Simulation summary

DFT-PBE run on ordered Zr₀.₅Ti₀.₅TaSi₂ (Pmm2, No. 25) finished: density of states within about 0.2 eV of the Fermi energy = 0.534 states/eV per atom
SCAN run on TiWSi4 (Amm2) finished: density of states within about 0.2 eV of the Fermi energy = 0.468 states/eV per atom